DFT results

* Co$_6$TiW in No. 225: r²SCAN incompressibility 253 GPa
* O$_3$TiV in No. 148, neutral vacancy on the O sublattice: r²SCAN M$_{tot}$(with vacancy) − M$_{tot}$(pristine) 0.00 Bohr magnetons
* Bi$_2$O$_3$ in No. 146, (01$\bar{1}$2)-oriented surface: r²SCAN specific surface energy 0.5 J m-2
* Ba$_4$CaGe$_2$ in No. 15: GGA-PBEsol net spin moment 0.0 μ_B/atom
* Ac$_2$MgN$_4$Si in No. 152: r²SCAN incompressibility 133 GPa
* CoLaSi$_2$ in No. 63: r²SCAN E$_{form}$ -0.7 eV per atom
* F$_{27}$H$_{24}$Mg$_8$N$_6$OsTl$_3$ in No. 148: HSE calculated min. direct gap 4.05 eV, calculated band gap with SOC 3.21 eV, mass density 4.33 g cm⁻³, energy relative to the most stable decomposition products 76 meV/atom
* CaCu$_6$La$_2$ in No. 191, (10$\bar{1}$1)-oriented surface: r²SCAN specific surface energy 1.1 J m-2